{"compound": "near-interfacial oxygen vacancy in the Al₂O₃/GaN(0001) system", "system": "3.2 Å into amorphous Al₂O₃ from interface 2 (N face, (0001̄), of GaN), site bonded to 3 Al", "method": "r2SCAN", "remark": "one site in one model; shallow levels aren't counted; includes a wider rearrangement of the stack; a lower structure may be missing", "equilibrium trap charge state with the Fermi level at Ev of GaN [e]": 2, "favored charge state under n-type-limit conditions, EF = EC of GaN [e]": 1}